Computed values

When a N atom occupying a C lattice site (N_C) (site 1 of 2) in Nb2TiC3 (C2/m, no. 12) (1 in 18) is calculated with DFT-r2SCAN, the length of lattice vector a is 5.426 Å, the b-axis lattice constant is 9.398 Å, the unit-cell parameter c is 5.430 Å, the mean distance between the dopant and its 6 nearest neighbours is 2.251 Å and the ΔV_atom/V_atom is -0.239 %.

When a Ga5PAs3Sb(11-20) slab (R3m, no. 160) (6.1 Å film) is calculated with HISS, the theoretical E_g^dir is 1.088 eV.